Crystal & Symmetry & Case & Method & Remark & Result \\
\hline
Ta3VW2N6 & Pmm2 & -1.5% biaxial strain in the (001) plane & GGA-PBEsol & - & density of states within about 0.4 eV of the Fermi level 0.333 states/eV per atom; energy relative to the unstrained cell 12.57 meV/atom; mean in-plane stress, positive in tension -13.22 GPa \\
orthorhombic HfNbTi$_2$Si$_4$ & #47 & at a pressure of 5 GPa & r2SCAN meta-GGA & - & lattice constant a 3.611 Å; lattice constant b 4.407 Å; lattice constant c 7.539 Å; density 6.635 g/cm³; mean distance to the nearest neighbour 2.584 Å; shortest distance from Si to its first shell of neighbours 2.550 Å \\
simple cubic Sb & - & - & GGA-PBEsol & doubtful & density of states within about 0.4 eV of the Fermi level 0.492 states/eV per atom \\
tetragonal HfZrO$_4$ & #115 & under uniaxial strain of +2% in the [100] direction & GGA-PBE & - & calculated band gap 4.16 eV \\
cubic MgAuF$_3$ & #221 & - & PET-MAD-S 1.6 (machine-learned potential) & - & longitudinal speed of sound in a polycrystal 4.479 km/s; transverse speed of sound in a polycrystal 2.254 km/s; elastic Debye temperature 326.8 K \\
orthorhombic TiSiO$_4$ & #65 & - & r2SCAN meta-GGA & - & hole mass (harmonic mean over directions) 1.848 m_e \\
orthorhombic InGaTe$_2$ & #23 & at a pressure of 4 GPa & GGA-PBE & - & volume 27.6 Å³/atom \\
trigonal Mg$_3$CdZn$_2$Te$_6$ & #156 & - & GGA-PBEsol & - & elastic Debye temperature 183.9 K \\